Simulation summary

We ran LAK on r2SCAN geometries on an O atom (bonded to 1 In and 2 Ga at 1.81 to 2.23 Å) in amorphous InGaZnO4 of low density (4.75 g/cm³) (defect-free, quenched sample 1) (remark: such values missed their lab check; a learned potential made the glass; the sign means little, as η is near 1) and found that its ¹⁷O quadrupolar coupling constant C_Q is 3.57 MHz.